Simulation summary

Q: What does r2SCAN+rVV10 give for a neutral As atom on Si's site in H-passivated Si(001)-(2×1) (2.36 nm² supercell)?
A: The average bond length between an As atom in the sixth atomic layer and its host neighbors is 2.42 angstrom, the mean length of the As atom's bonds to the host (in the ninth atomic layer) is 2.42 Å and the mean length of the As atom's bonds to the host (in the top atomic layer, without that site's H) is 2.42 Å.

Task: estimate the r2SCAN+rVV10 result for a neutral As atom on Si's site in clean Si(001)-2×1, with its top layer of P (2.36 nm² cell).
Answer: mean length of the As atom's bonds to the host (in the ninth atomic layer) 2.43 Å

Task: estimate the r2SCAN+rVV10 result for the reaction As (adatom) + P (top layer) → As (top layer) + P (adatom) (incorporation of an adatom) on clean InP(110) (1.47 nm² cell).
Answer: mean length of the As atom's bonds to the host (as an adatom) 2.79 Å and mean length of the As atom's bonds to the host (in the top layer) 2.62 Å

Task: estimate the r2SCAN+rVV10 result for a neutral As atom on Si's site in 4H-SiC(000-1):H surface (cell area 0.98 nm²) (remark: a state is metallic, and so sensitive to the k-mesh).
Answer: mean length of the As atom's bonds to the host (in the fourth atomic layer) 1.93 Å and mean length of the As atom's bonds to the host (in the sixth atomic layer) 1.93 Å